crystal, symmetry, case, experiment, theory, computed band gap [eV]
RbCrI3, C2/m, -, -, ωB97X, 6.92
Ge3Pb2C3, P-6m2, -, -, HSE, 0.00
thortveitite-type indium germanate, C2/m, (100) in-plane biaxial strain of -3.6%, unstrained In2Ge2O7 (C2/m): band gap = 4.43 eV, HSE, 4.01
In2AlGaS4, P1, -, -, HSE, 0.74
La2Ru2CPb2, C2/m, under an applied pressure of 0.5 GPa, -, AM05, 0.00
Tl3GaAlSb5, Imm2, -, -, LAK, 0.00
MgCd2Zn3S6, P3m1, P3m1 order with 14% unlike pairs, -, HSE, 2.61
ZrTiSnS6, R3, "+2% (0001) biaxial strain, out-of-plane dimension fixed", -, r²SCAN+D3(BJ), 0.46